We ran DFT-r2SCAN on α-La2W2O9 and found that its average QTAIM charge of La is 2.27 e, its average QTAIM charge of W is 3.07 e and its average QTAIM charge of O is -1.19 e.

When Ti2O3 [Immm, no. 71] is calculated with r2SCAN+U, the average QTAIM charge of Ti is 2.03 e and the average QTAIM charge of O is -1.36 e.

When Mg2Pd5Si3 [Cmc21, no. 36] is calculated with DFT-r2SCAN, the average QTAIM charge of Mg is 1.64 e, the average QTAIM charge of Pd is -0.89 e and the average QTAIM charge of Si is 0.39 e.

We ran r2SCAN+rVV10 on HTeSe2 [C2/m, no. 12] and found that its average QTAIM charge of H is -0.05 e, its average QTAIM charge of Te is 0.60 e and its average QTAIM charge of Se is -0.27 e.

We ran r2SCAN+rVV10 on CsMnUS3 [Cmcm, no. 63] and found that its average QTAIM charge of Cs is 0.81 e, its average QTAIM charge of Mn is 1.02 e, its average QTAIM charge of U is 1.94 e and its average QTAIM charge of S is -1.26 e.

When CsLuMo2O8 [P-3m1] is calculated with DFT-r2SCAN, the average QTAIM charge of Cs is 0.91 e, the average QTAIM charge of Lu is 2.31 e, the average QTAIM charge of Mo is 2.73 e and the average QTAIM charge of O is -1.09 e.

When TaV2Sn [P4/mmm, no. 123] is calculated with DFT-r2SCAN, the average QTAIM charge of Ta is -0.01 e, the average QTAIM charge of V is 0.46 e and the average QTAIM charge of Sn is -0.91 e.

When CaMg30MnO32 [P4/mmm] is calculated with r2SCAN+U, the average QTAIM charge of Ca is 1.47 e, the average QTAIM charge of Mg is 1.74 e, the average QTAIM charge of Mn is 1.46 e and the average QTAIM charge of O is -1.73 e.

When Fe2CoSi [Immm, no. 71] is calculated with DFT-r2SCAN, the average QTAIM charge of Fe is 0.16 e, the average QTAIM charge of Co is -0.31 e and the average QTAIM charge of Si is -0.01 e.

We ran r2SCAN+U on Mn2ScO5 [Pbam, no. 55] and found that its average QTAIM charge of Mn is 1.92 e, its average QTAIM charge of Sc is 2.15 e and its average QTAIM charge of O is -1.20 e.

We ran DFT-r2SCAN on HoRhIn5 [P4/mmm, no. 123] and found that its average QTAIM charge of Ho is 1.38 e, its average QTAIM charge of Rh is -0.99 e and its average QTAIM charge of In is -0.08 e.

We ran DFT-r2SCAN on Pd2Au2In3 [Cmmm, no. 65] and found that its average QTAIM charge of Pd is -0.58 e, its average QTAIM charge of Au is -0.46 e and its average QTAIM charge of In is 0.70 e.

We ran r2SCAN+rVV10 on Fr2VSe3 [Cmcm] and found that its average QTAIM charge of Fr is 0.80 e, its average QTAIM charge of V is 1.44 e and its average QTAIM charge of Se is -1.01 e.

When Mg2TiIn4 [I4/mmm] is calculated with DFT-r2SCAN, the average QTAIM charge of Mg is 1.48 e, the average QTAIM charge of Ti is 0.94 e and the average QTAIM charge of In is -0.98 e.

We ran DFT-r2SCAN on NbMn2Pt3 [P4/mmm, no. 123] and found that its average QTAIM charge of Nb is 1.19 e, its average QTAIM charge of Mn is 0.93 e and its average QTAIM charge of Pt is -1.01 e.

When MnNiRh2 [P4/mmm, no. 123] is calculated with DFT-r2SCAN, the average QTAIM charge of Mn is 0.87 e, the average QTAIM charge of Ni is 0.02 e and the average QTAIM charge of Rh is -0.45 e.

We ran r2SCAN+rVV10 on SrYInBr6 [P-31c] and found that its average QTAIM charge of Sr is 1.59 e, its average QTAIM charge of Y is 2.09 e, its average QTAIM charge of In is 0.78 e and its average QTAIM charge of Br is -0.74 e.

We ran r2SCAN+rVV10 on Rb2Ag2SiS4 [C2/c, no. 15] and found that its average QTAIM charge of Rb is 0.82 e, its average QTAIM charge of Ag is 0.35 e, its average QTAIM charge of Si is 2.66 e and its average QTAIM charge of S is -1.25 e.

We ran DFT-r2SCAN on Rb2Zn3S4 [Ibam, no. 72] and found that its average QTAIM charge of Rb is 0.83 e, its average QTAIM charge of Zn is 0.92 e and its average QTAIM charge of S is -1.11 e.

When C10H13Cl2N3O4 [P-1, no. 2] is calculated with r2SCAN+rVV10, the average QTAIM charge of C is 0.50 e, the average QTAIM charge of H is 0.35 e, the average QTAIM charge of O is -1.28 e, the average QTAIM charge of N is -1.33 e and the average QTAIM charge of Cl is -0.23 e.

When MgZnAl4 [Cmc21] is calculated with DFT-r2SCAN, the average QTAIM charge of Mg is 1.55 e, the average QTAIM charge of Zn is -0.78 e and the average QTAIM charge of Al is -0.19 e.

When Am2(CN2)Cl2 [C2/m] is calculated with DFT-r2SCAN, the average QTAIM charge of Am is 1.58 e, the average QTAIM charge of C is 1.71 e, the average QTAIM charge of N is -1.63 e and the average QTAIM charge of Cl is -0.80 e.

We ran DFT-r2SCAN on TaNiPt6 [Fmmm] and found that its average QTAIM charge of Ta is 1.82 e, its average QTAIM charge of Ni is 0.31 e and its average QTAIM charge of Pt is -0.35 e.

We ran DFT-r2SCAN on EuGe(PO4)2 [C2/m, no. 12] and found that its average QTAIM charge of Eu is 1.71 e, its average QTAIM charge of Ge is 2.69 e, its average QTAIM charge of P is 3.89 e and its average QTAIM charge of O is -1.52 e.

When Co2Zn [C2/m, no. 12] is calculated with DFT-r2SCAN, the average QTAIM charge of Co is -0.04 e and the average QTAIM charge of Zn is 0.08 e.

When CsCl-type PdBe is calculated with DFT-r2SCAN, the average QTAIM charge of Pd is -1.53 e and the average QTAIM charge of Be is 1.53 e.

We ran DFT-r2SCAN on Sr2AuZn3Sn4 [P-4m2, no. 115] and found that its average QTAIM charge of Sr is 1.42 e, its average QTAIM charge of Au is -0.98 e, its average QTAIM charge of Zn is -0.14 e and its average QTAIM charge of Sn is -0.36 e.

We ran DFT-r2SCAN on ScZrPt2 [Amm2, no. 38] and found that its average QTAIM charge of Sc is 1.68 e, its average QTAIM charge of Zr is 1.77 e and its average QTAIM charge of Pt is -1.72 e.

When Nb2Ru3Pd3 [Pmmm] is calculated with DFT-r2SCAN, the average QTAIM charge of Nb is 1.41 e, the average QTAIM charge of Ru is -0.38 e and the average QTAIM charge of Pd is -0.56 e.

We ran DFT-r2SCAN on La3Au3In8 [C2/m, no. 12] and found that its average QTAIM charge of La is 1.45 e, its average QTAIM charge of Au is -1.18 e and its average QTAIM charge of In is -0.10 e.

We ran r2SCAN+rVV10 on Cs2LuP2S7 [C2, no. 5] and found that its average QTAIM charge of Cs is 0.83 e, its average QTAIM charge of Lu is 2.02 e, its average QTAIM charge of P is 1.50 e and its average QTAIM charge of S is -0.95 e.

We ran DFT-r2SCAN on K2PbF4 [Pbam, no. 55] and found that its average QTAIM charge of K is 0.89 e, its average QTAIM charge of Pb is 1.56 e and its average QTAIM charge of F is -0.83 e.